Simulation summary

Q: What does RPA@r²SCAN give for Al<sub>2</sub>CuTi in P4/mmm?
A: The formation energy per atom is -0.3 eV per atom.

Q: What does RPA@r²SCAN give for ZnCdSi<sub>2</sub>O<sub>6</sub> in P3m1?
A: The formation energy per atom is -1.8 eV per atom.

Q: What does DFT (PBEsol) give for AlFe<sub>3</sub>SiGe in P4/mmm?
A: The formation energy per atom is -0.4 eV per atom.

Task: estimate the MACE-MPA-0 (machine-learned potential) result for C<sub>10</sub>H<sub>6</sub>As<sub>4</sub>O<sub>4</sub> in Fmmm (remark: doubtful: it includes the strain energy of another functional's geometry).
Answer: formation energy per atom -0.2 eV per atom